Si5C3 [P-43m, no. 215] was studied in DFT-PBE, where its energy of mixing from C and Si in the Fd-3m structure equals 156.8 meV/atom.

3C-SiC was studied in DFT-PBEsol (remark: doubtful), where its energy of mixing from C and Si in the Fd-3m structure equals -248.1 meV/atom.

Si3C [P-4m2, no. 115] was studied in PET-MAD-S 1.6 (machine-learned potential) (remark: doubtful: the cell and its end members may not have kept one structure), where its energy of mixing from C and Si in the Fd-3m structure equals 226.1 meV/atom.